{"compound": "vanadium(IV) oxide (VO2)", "space_group": "P63mc, no. 186", "experiment": "VO2 (P21/c): optical gap = 0.6 eV (threshold of d-d transitions, optical absorption)", "method": "rVV10", "theoretical band gap E_g [eV]": 0.00}
{"compound": "CoRh3Fe2Ga2", "space_group": "Fmmm, no. 69", "method": "MACE-MPA-0 (machine-learned potential)", "bulk modulus [GPa]": 212}
{"compound": "LuH2Br", "space_group": "R-3m, no. 166", "method": "r2SCAN+D3(BJ)", "E_f [eV/atom]": -1.29}
{"compound": "TiV2Cu", "space_group": "F-43m", "method": "WC", "DOS within ~0.2 eV of E_F [states/eV per atom]": 1.139, "mean carrier speed at the Fermi energy [10⁵ m/s]": 2.306}
{"compound": "InAl5P6", "space_group": "C222, no. 21", "method": "PET-OMat-S+D3(BJ) (machine-learned potential)", "bulk modulus [GPa]": 83}
{"compound": "SiGe", "space_group": "Fmmm, no. 69", "system": "at 3 GPa", "method": "GFN1-xTB (tight binding)", "lowest ω_opt(Γ) (< 0 if imaginary) [cm^-1]": 74.98}
{"compound": "SnGe3O6", "space_group": "R3, no. 146", "system": "at 0.5 GPa", "method": "r2SCAN+rVV10", "ΔV/V [%]": -1.623}
{"compound": "Y2ZrIr3", "space_group": "P-3m1", "method": "r2SCAN+SOC", "E_f [eV/atom]": -0.84}
{"compound": "CaCuAl", "space_group": "P4/nmm, no. 129", "method": "GGA-PBEsol", "electrical resistivity at 300 K [micro-ohm cm]": 10.2}
{"compound": "HfSnO4", "space_group": "Pmmm, no. 47", "method": "DFT-LDA", "E_f [eV/atom]": -3.02}
{"compound": "CsHO", "space_group": "Cmc21", "method": "GGA-PBEsol", "lowest ω_opt(Γ) (< 0 if imaginary) [cm^-1]": 58.94, "mean clamped-ion dielectric constant": 3.121, "zero-frequency electronic refractive index (directional average)": 1.766}
{"compound": "LuZr3", "space_group": "P-6m2, no. 187", "method": "GGA-PBEsol", "remark": "doubtful", "bare c-axis plasma frequency ω_p,c [eV]": 2.578, "c-axis resistivity scaling figure of merit (ρ_0λ) [10⁻¹⁶ Ω m²]": 22.75}